We ran mTASK on Cu₃Fe₂Co (Pm, #6) (6 GPa) and found that its magnetization M is 1.28 Bohr magnetons per atom. When BaMnNiAs₂ (I4̄m2, #119) (parallel spin configuration) is calculated with DFT-r2SCAN, the magnetization M is 0.60 Bohr magnetons per atom. When Sc2VAlO6 (R3) is calculated with DFT-PBEsol, the magnetization M is 0.20 Bohr magnetons per atom. We ran DFT-HSE06 on Co3Pt4Cu (P4/mmm) and found that its magnetization M is 1.01 Bohr magnetons per atom. We ran TM on CoPtNi₂ (I4̄m2, #119) and found that its magnetization M is 0.89 Bohr magnetons per atom. When CrAg₃Te₄ (P4̄3m, #215) (in the unit cell of CrAg₃Se₄) is calculated with DFT-HSE06, the magnetization M is 0.18 Bohr magnetons per atom. We ran DFT-PBEsol on MoFeGaC (P3̄m1, #164) and found that its magnetization M is 0.29 Bohr magnetons per atom. We ran revTPSS on Co7Al (Fm-3m) and found that its magnetization M is 1.35 Bohr magnetons per atom.